Computed values

DFT-r2SCAN predicts that NaLiTlSb in F-43m has an electrons per atom (filled shells, Tl 6s) of 1.8, a band centre from the valence band top (filled shells, Tl 6s) of -5.76 eV, an electrons per atom (filled shells, Tl 6p) of 1.7, an electrons per atom (filled shells, Sb 5s) of 1.7, a band centre from the valence band top (filled shells, Sb 5s) of -8.35 eV and an electrons per atom (filled shells, Sb 5p) of 4.1.
r2SCAN+rVV10 gives CsKTe5 in Cm an electrons per atom (filled shells, Te 5p) of 4.3 and a band centre from the valence band top (filled shells, Te 5p) of -2.54 eV.
DFT-r2SCAN gives Ca2TaNbN4 in P2/m an electrons per atom (filled shells, Ta 5d) of 2.9, a band centre from the Fermi level (filled shells, Ta 5d) of -4.87 eV, an electrons per atom (filled shells, Nb 4d) of 3.2, a band centre from the Fermi level (filled shells, Nb 4d) of -4.29 eV, an electrons per atom (filled shells, N 2p) of 4.4 and a band centre from the Fermi level (filled shells, N 2p) of -4.56 eV.
DFT-r2SCAN predicts that ScTi3Ru4 in Pmmm has an electrons per atom (filled shells, Sc 3d) of 1.9, a band centre from the Fermi level (filled shells, Sc 3d) of -2.24 eV, an electrons per atom (filled shells, Ti 3d) of 2.7, a band centre from the Fermi level (filled shells, Ti 3d) of -2.36 eV, an electrons per atom (filled shells, Ru 4d) of 7.4 and a band centre from the Fermi level (filled shells, Ru 4d) of -2.50 eV.
r2SCAN+rVV10 gives Na2C6O4Br2·4H2O in P-1 an electrons per atom (filled shells, Br 4p) of 5.0 and a band centre from the valence band top (filled shells, Br 4p) of -3.03 eV.
r2SCAN+rVV10 predicts that Sc2BrCl3 in C2/m has an electrons per atom (filled shells, Sc 3d) of 1.7, a band centre from the valence band top (filled shells, Sc 3d) of -3.02 eV, an electrons per atom (filled shells, Br 4p) of 5.4, a band centre from the valence band top (filled shells, Br 4p) of -5.04 eV, an electrons per atom (filled shells, Cl 3p) of 5.4 and a band centre from the valence band top (filled shells, Cl 3p) of -5.85 eV.
DFT-r2SCAN gives CsNa3(NO3)4 in R32 an electrons per atom (filled shells, Cs 5p) of 6.0, a band centre from the valence band top (filled shells, Cs 5p) of -6.29 eV, an electrons per atom (filled shells, N 2p) of 1.8, a band centre from the valence band top (filled shells, N 2p) of -8.06 eV, an electrons per atom (filled shells, O 2p) of 4.5 and a band centre from the valence band top (filled shells, O 2p) of -3.30 eV.
DFT-r2SCAN gives ErP in Fm-3m an electrons per atom (filled shells, Er 5d) of 2.0, an electrons per atom (filled shells, P 3p) of 4.0 and a band centre from the Fermi level (filled shells, P 3p) of -2.30 eV.